Within r2SCAN+rVV10, CuPd(110) on La2SiO5(−101) (X1 oxyorthosilicate structure) is found to have a spacing of 1.91 Å.

Within r2SCAN+rVV10, the Y(0001)–GaN(10−10) (wurtzite type) interface is found to have a spacing of 1.96 Å.

Within r2SCAN+rVV10, TiN(001) on BaO(110) (rock salt structure) is found to have a spacing of 2.08 Å.

Ti(0001) on Si2N2O(110) (sinoite structure) was studied in r2SCAN+rVV10, where its spacing equals 1.64 Å.

the Hf(0001)–HfO2(111) (baddeleyite structure) interface was studied in r2SCAN+rVV10, where its spacing equals 1.33 Å.

Within r2SCAN+rVV10, the Hf(0001)–LiYF4(112) (scheelite type) interface is found to have a spacing of 1.84 Å.

Within r2SCAN+rVV10, the Pt(111)–Zr-terminated SrZrO3(101) (orthorhombic perovskite type) interface is found to have a spacing of 2.09 Å.

Within r2SCAN+rVV10, the Nb(110)–GaN(10−10) (wurtzite type) interface is found to have a spacing of 2.08 Å.

the Pt(111)–TaN(110) (rock salt structure) interface was studied in r2SCAN+rVV10, where its spacing equals 1.97 Å.

the Ag(001)–ZrO2(001) (tetragonal zirconia structure) interface was studied in r2SCAN+rVV10, where its spacing equals 2.15 Å.

Within r2SCAN+rVV10, the Cu(111)–Ta3N5(011) (pseudobrookite type) interface is found to have a spacing of 1.27 Å.

Within r2SCAN+rVV10, the AgMg(110)–LaAlO3(10−14) (rhombohedral perovskite type) interface is found to have a spacing of 1.76 Å.

Within r2SCAN+rVV10, Sb(0001) on Ta2O5(111) (B-type pentoxide structure) is found to have a spacing of 2.45 Å.

the TiN(001)–Al2O3(11−20) (corundum structure) interface was studied in r2SCAN+rVV10, where its spacing equals 2.06 Å.

Within r2SCAN+rVV10, the TiAl(101)–Mo2N(101) (anti-anatase type) interface is found to have a spacing of 1.15 Å.

Tl(0001) on ZrO2(111) (baddeleyite structure) was studied in r2SCAN+rVV10, where its spacing equals 2.41 Å.

the Y(0001)–TaN(10−11) (ε-TaN structure) interface was studied in r2SCAN+rVV10, where its spacing equals 1.42 Å.

the Cr(110)–Si-terminated La2SiO5(010) (X1 oxyorthosilicate type) interface was studied in r2SCAN+rVV10 (remark: the interface didn't stay intact), where its spacing equals 1.26 Å.

Within r2SCAN+rVV10, the Cd(0001)–TiO2(101) (anatase structure) interface is found to have a spacing of 2.56 Å.

Within r2SCAN+rVV10, Pt3Sn(111) on CoSi(001) (FeSi structure) is found to have a spacing of 1.95 Å.

the Au(001)–Al2O3(01−12) (corundum structure) interface was studied in r2SCAN+rVV10, where its spacing equals 2.29 Å.

Rh(111) on C(001) (diamond structure) was studied in r2SCAN+rVV10, where its spacing equals 1.95 Å.

Within r2SCAN+rVV10, the Ir(111)–Ta-terminated TaB2(0001) (aluminium diboride type) interface is found to have a spacing of 2.24 Å.

Within r2SCAN+rVV10, the Rh(001)–In2O3(110) (bixbyite structure) interface is found to have a spacing of 1.57 Å.